Calculations on tetragonal MgSb<sub>2</sub>O<sub>6</sub> [P-42<sub>1</sub>m, tetragonal] with DFT (PBEsol) (remark: without LO-TO splitting) yield a highest zone-center phonon of 802 cm⁻¹.

With rev-vdW-DF2, we obtain for trigonal In<sub>2</sub>P<sub>2</sub>SnO<sub>8</sub> [P-3, trigonal] a volume of 16.1 Å³ per atom.